Calculated properties

compound, symmetry, case, theory, remark, result
MoZnTeO6, P21212, Sb_Te, r2SCAN+rVV10 with HSE06 band edges, -, transition level above valence band (+1/-1) 1.98 eV; transition level below conduction band (+1/-1) 2.15 eV
YCuSe2, C2/m, Cu on Y's site, DD-RSH-CAM, further charges may be stable, transition level above valence band (-1/-2) 0.82 eV; transition level below conduction band (-1/-2) 1.42 eV
In2Ti2O7, C2/m, "O vacancy, site 2c at 0 0 0.5", DFT-HSE06, further charges may be stable, transition level above valence band (+2/0) 3.85 eV; transition level below conduction band (+2/0) 1.01 eV
Sr2BaO3, Immm, La_Sr, r2SCAN with HSE06 band edges, -, transition level above valence band (+1/0) 3.92 eV; transition level below conduction band (+1/0) 0.01 eV